Relaxed structures from a DFT study of S on As's site next to Si on Ga's site in GaAs (F-43m)

They can include metastable forms, forms that only their symmetry keeps from distorting, and reference structures, such as a clean host or a free molecule. Many lattices were held, and may come from another functional. Learned potentials proposed many of the starting structures, and made any amorphous part.

A supercell with the defect (31 As, 31 Ga, 1 S and 1 Si atoms), relaxed in r2SCAN:
64
Lattice="0 0 -11.3358 11.3362 0 0 0 -11.3362 0" pbc="T T T"
Ga 2.773 -8.518 -11.323
Ga 8.515 -8.514 -11.312
Ga 5.703 -5.705 -11.323
Ga 8.517 -2.773 -11.324
Si 0.129 -0.131 -11.293
As 1.396 -4.2 -9.965
As 4.199 -1.397 -9.967
As 1.304 -9.882 -9.89
As 7.059 -9.906 -9.91
As 4.227 -7.098 -9.928
As 9.906 -7.058 -9.909
As 7.096 -4.227 -9.929
As 9.88 -1.304 -9.889
Ga 2.793 -11.306 -8.529
Ga 8.456 -11.302 -8.455
Ga 5.643 -8.492 -8.493
Ga 11.303 -8.455 -8.456
Ga 2.821 -5.64 -8.538
Ga 8.492 -5.641 -8.493
Ga 5.641 -2.819 -8.54
Ga 11.307 -2.791 -8.528
As 4.25 -9.939 -7.085
As 9.889 -9.888 -7.055
As 1.428 -7.069 -7.092
As 7.087 -7.086 -7.085
As 4.255 -4.254 -7.114
As 9.94 -4.249 -7.085
As 1.409 -1.408 -7.098
As 7.068 -1.426 -7.093
Ga 11.326 -11.326 -5.684
Ga 2.833 -8.517 -5.673
Ga 0.01 -5.703 -5.672
Ga 5.67 -5.669 -5.682
Ga 2.838 -2.838 -5.706
Ga 8.516 -2.831 -5.675
Ga 5.703 -0.01 -5.671
Ga 8.485 -8.484 -5.622
As 4.267 -7.111 -4.264
As 1.457 -4.306 -4.307
As 7.111 -4.267 -4.265
As 4.306 -1.457 -4.307
As 1.408 -9.942 -4.238
As 7.102 -9.937 -4.211
As 9.936 -7.102 -4.211
As 9.941 -1.407 -4.238
Ga 0.045 -2.909 -2.94
Ga 2.909 -0.047 -2.94
Ga 8.55 -11.329 -2.774
Ga 11.33 -8.55 -2.774
Ga 5.657 -8.524 -2.817
Ga 2.858 -5.694 -2.848
Ga 8.523 -5.657 -2.817
Ga 5.694 -2.859 -2.848
S 1.75 -1.75 -1.832
As 4.197 -9.947 -1.409
As 1.411 -7.077 -1.422
As 7.108 -7.108 -1.415
As 4.316 -4.316 -1.432
As 9.946 -4.198 -1.409
As 7.077 -1.411 -1.423
As 9.986 -9.986 -1.275
Ga 2.881 -2.883 -0.083
Ga 5.66 -11.327 -0.008
Ga 11.327 -5.66 -0.007

A supercell with the defect (31 As, 31 Ga, 1 S and 1 Si atoms), relaxed in HSE06:
64
Lattice="0 0 -11.3358 11.3362 0 0 0 -11.3362 0" pbc="T T T"
Ga 2.772 -8.522 -11.322
Ga 8.515 -8.515 -11.311
Ga 5.704 -5.704 -11.327
Ga 8.522 -2.773 -11.322
Si 0.134 -0.135 -11.3
As 1.396 -4.198 -9.964
As 4.197 -1.396 -9.964
As 1.295 -9.883 -9.893
As 7.055 -9.904 -9.909
As 4.227 -7.096 -9.931
As 9.904 -7.055 -9.909
As 7.096 -4.227 -9.931
As 9.882 -1.296 -9.892
Ga 2.786 -11.303 -8.53
Ga 8.455 -11.299 -8.457
Ga 5.64 -8.491 -8.492
Ga 11.3 -8.455 -8.457
Ga 2.821 -5.64 -8.54
Ga 8.491 -5.64 -8.492
Ga 5.64 -2.82 -8.54
Ga 11.304 -2.786 -8.531
As 4.244 -9.937 -7.086
As 9.889 -9.889 -7.054
As 1.428 -7.07 -7.093
As 7.086 -7.085 -7.084
As 4.255 -4.254 -7.114
As 9.937 -4.244 -7.086
As 1.408 -1.408 -7.098
As 7.071 -1.428 -7.094
Ga 11.327 -11.327 -5.681
Ga 2.832 -8.514 -5.669
Ga 0.006 -5.703 -5.676
Ga 5.669 -5.669 -5.679
Ga 2.838 -2.837 -5.706
Ga 8.514 -2.831 -5.67
Ga 5.703 -0.006 -5.676
Ga 8.485 -8.485 -5.623
As 4.267 -7.109 -4.261
As 1.456 -4.31 -4.311
As 7.11 -4.267 -4.261
As 4.31 -1.456 -4.311
As 1.408 -9.941 -4.236
As 7.104 -9.938 -4.211
As 9.938 -7.104 -4.211
As 9.941 -1.408 -4.236
Ga 0.046 -2.911 -2.94
Ga 2.912 -0.046 -2.94
Ga 8.553 -11.329 -2.771
Ga 11.329 -8.553 -2.771
Ga 5.659 -8.525 -2.817
Ga 2.857 -5.693 -2.845
Ga 8.525 -5.659 -2.817
Ga 5.693 -2.857 -2.846
S 1.767 -1.766 -1.848
As 4.2 -9.947 -1.409
As 1.411 -7.079 -1.421
As 7.109 -7.11 -1.416
As 4.314 -4.314 -1.43
As 9.947 -4.2 -1.409
As 7.078 -1.412 -1.421
As 9.988 -9.988 -1.268
Ga 2.879 -2.878 -0.083
Ga 5.661 -11.33 -0.005
Ga 11.33 -5.661 -0.005

A supercell with the defect (31 As, 31 Ga, 1 S and 1 Si atoms), relaxed in PBEsol:
64
Lattice="0 0 -11.3358 11.3362 0 0 0 -11.3362 0" pbc="T T T"
Ga 8.541 -8.54 -11.315
Ga 5.699 -5.7 -11.319
Si 0.149 -0.152 -11.227
As 1.395 -4.201 -9.97
As 4.201 -1.395 -9.971
As 1.329 -9.863 -9.888
As 7.067 -9.914 -9.919
As 4.228 -7.095 -9.93
As 9.914 -7.066 -9.92
As 7.093 -4.229 -9.931
As 9.859 -1.332 -9.887
Ga 2.809 -11.303 -8.526
Ga 5.652 -8.495 -8.501
Ga 2.823 -5.639 -8.541
Ga 8.497 -5.649 -8.501
Ga 5.639 -2.823 -8.543
Ga 11.304 -2.808 -8.525
Ga 8.452 -11.304 -8.448
Ga 11.304 -8.452 -8.449
As 4.264 -9.939 -7.083
As 9.891 -9.891 -7.058
As 1.425 -7.054 -7.093
As 7.094 -7.092 -7.091
As 4.256 -4.256 -7.117
As 9.94 -4.263 -7.083
As 1.409 -1.408 -7.114
As 7.052 -1.425 -7.093
Ga 11.332 -11.331 -5.692
Ga 2.844 -8.506 -5.687
Ga 5.674 -5.673 -5.686
Ga 2.836 -2.835 -5.72
Ga 8.506 -2.843 -5.687
Ga 8.489 -8.489 -5.622
Ga 0.012 -5.702 -5.648
Ga 5.701 -0.013 -5.648
As 1.42 -9.938 -4.262
As 4.275 -7.112 -4.265
As 1.464 -4.286 -4.3
As 7.112 -4.275 -4.265
As 4.285 -1.464 -4.299
As 9.938 -1.419 -4.262
As 7.11 -9.939 -4.205
As 9.938 -7.11 -4.205
Ga 2.862 -5.694 -2.855
Ga 0.047 -2.897 -2.935
Ga 5.693 -2.862 -2.855
Ga 2.897 -0.046 -2.934
Ga 0.012 -8.563 -2.785
Ga 5.666 -8.525 -2.816
Ga 8.524 -5.667 -2.816
Ga 8.564 -0.011 -2.784
S 1.568 -1.567 -1.697
As 4.204 -9.948 -1.417
As 1.416 -7.079 -1.433
As 7.113 -7.114 -1.409
As 4.292 -4.293 -1.439
As 9.949 -4.205 -1.418
As 7.079 -1.416 -1.433
As 10.028 -10.029 -1.282
Ga 2.851 -2.851 -0.089
Ga 5.665 -11.332 -0.014
Ga 2.791 -8.509 -0.001
Ga 11.333 -5.664 -0.014
Ga 8.508 -2.793 -0.002

A supercell with the defect (31 As, 31 Ga, 1 S and 1 Si atoms), relaxed in RPBE:
64
Lattice="0 0 -11.3358 11.3362 0 0 0 -11.3362 0" pbc="T T T"
Ga 8.555 -8.555 -11.322
Ga 2.78 -8.513 -11.331
Ga 5.709 -5.709 -11.32
Ga 8.513 -2.78 -11.331
Si 0.194 -0.195 -11.225
As 1.387 -4.187 -9.973
As 4.187 -1.387 -9.973
As 1.31 -9.864 -9.888
As 7.06 -9.906 -9.919
As 4.224 -7.094 -9.931
As 9.905 -7.06 -9.919
As 7.093 -4.224 -9.931
As 9.862 -1.31 -9.887
Ga 2.816 -5.628 -8.552
Ga 5.628 -2.816 -8.552
Ga 2.798 -11.29 -8.526
Ga 5.645 -8.489 -8.498
Ga 8.489 -5.644 -8.497
Ga 11.29 -2.798 -8.527
Ga 8.443 -11.296 -8.447
Ga 11.296 -8.444 -8.449
As 4.265 -9.941 -7.079
As 9.885 -9.886 -7.055
As 1.429 -7.053 -7.097
As 7.088 -7.088 -7.085
As 4.255 -4.255 -7.12
As 9.941 -4.264 -7.079
As 1.405 -1.405 -7.115
As 7.052 -1.429 -7.096
Ga 11.329 -11.328 -5.693
Ga 2.841 -8.504 -5.688
Ga 0.009 -5.711 -5.651
Ga 5.669 -5.669 -5.683
Ga 2.832 -2.832 -5.723
Ga 8.504 -2.84 -5.688
Ga 8.484 -8.484 -5.616
Ga 5.711 -0.009 -5.65
As 1.415 -9.932 -4.262
As 4.275 -7.112 -4.263
As 1.466 -4.296 -4.307
As 7.113 -4.275 -4.263
As 4.296 -1.466 -4.307
As 9.932 -1.414 -4.261
As 7.116 -9.941 -4.195
As 9.941 -7.115 -4.196
Ga 0.037 -2.905 -2.952
Ga 2.906 -0.037 -2.952
Ga 2.864 -5.693 -2.851
Ga 5.693 -2.864 -2.852
Ga 0.005 -8.574 -2.769
Ga 5.663 -8.526 -2.812
Ga 8.525 -5.663 -2.812
Ga 8.574 -0.004 -2.768
S 1.617 -1.616 -1.761
As 4.198 -9.948 -1.414
As 1.413 -7.077 -1.431
As 7.125 -7.125 -1.407
As 4.302 -4.302 -1.431
As 9.948 -4.198 -1.413
As 7.076 -1.414 -1.431
As 10.06 -10.059 -1.251
Ga 2.848 -2.848 -0.1
Ga 5.663 -11.33 -0.012
Ga 11.33 -5.663 -0.012
